{"formula": "CaLaCd", "sg": "I4mm", "xc": "PBEsol", "elastic Debye temperature [K]": 188.4}
{"formula": "La2AsN", "sg": "#123", "case": "-1.2% uniaxial strain along [110]", "xc": "PBEsol", "calculated band gap [eV]": 0.00}
{"formula": "TaPd7", "sg": "C2/m", "xc": "r²SCAN", "remark": "doubtful: two programs disagree under PBEsol", "extinction coefficient at 589 nm": 4.359}
{"formula": "Ta2Nb2C3", "sg": "#12", "xc": "MVS", "density of states within about 0.2 eV of the Fermi level [states/eV per atom]": 0.354}
{"formula": "Ca4CdPb2", "sg": "#166", "xc": "PET-MAD-S 1.6 (machine-learned potential)", "lowest optical phonon at the zone centre (negative if imaginary) [cm⁻¹]": 50.48}
{"formula": "TiPd2O6", "sg": "#162", "xc": "MS2", "mean electron mass [m_e]": 0.67}
{"formula": "MnFePt3Ni3", "sg": "#12", "xc": "PBEsol", "mean distance from the Pt site to its 12 nearest neighbours [Å]": 2.621}
{"formula": "Al6Sn5", "sg": "#167", "xc": "PBEsol", "remark": "without LO-TO splitting", "top optical phonon [cm-1]": 310}
{"formula": "Ba2Al2O5", "sg": "#123", "case": "at 5 GPa", "xc": "r²SCAN", "volume [Å³/atom]": 12.9}
{"formula": "Au3Ni5", "sg": "#119", "xc": "HSE06", "remark": "doubtful", "volume [Å³/atom]": 14.3}
{"formula": "LaV2O6", "sg": "#12", "xc": "r²SCAN", "volume [Å³/atom]": 15.1}
{"formula": "Fe2AgS4", "sg": "#227", "xc": "SevenNet-0 (machine-learned potential)", "remark": "not the ground state", "energy of formation [eV/atom]": -0.32}
{"formula": "beta-indium monoselenide", "case": "+1% uniaxial strain along [0001]", "xc": "r²SCAN+D3(BJ)", "lowest optical phonon at the zone centre (negative if imaginary) [cm⁻¹]": 15.42}
{"formula": "PtCoPb2O6", "sg": "#148", "xc": "r²SCAN", "density of states within about 0.2 eV of the Fermi level [states/eV per atom]": 0.466, "spin polarisation near the Fermi level [%]": -5.12, "largest spin moment on one atom [μB]": 2.708}
{"formula": "Mo2W2S7Te", "sg": "#156", "xc": "B1WC", "calculated band gap [eV]": 1.30}
{"formula": "Sc2InGa2N5", "sg": "#2", "xc": "r²SCAN", "lattice constant a [Å]": 5.410, "lattice constant b [Å]": 5.471, "lattice constant c [Å]": 8.238, "density [g/cm³]": 6.258, "mean distance to the nearest neighbour [Å]": 2.146}